formula, functional, remark, migration energy of the Ti–vacancy pair on Ru sites along [1-100] [eV], migration energy of the Ti–vacancy pair on Ru sites along [22-4-3] [eV], "Em(Ti_i) along [1-100], interstitial or interstitialcy [eV]", "Em(Ti_i) along [22-4-3], interstitial or interstitialcy [eV]"
Ti diffusion along the (11-24)[1-100] symmetric tilt grain boundary in hcp Ru, GGA-PBEsol, the same calculation in r2SCAN missed its lab check, 2.32, 2.35, 1.86, 1.64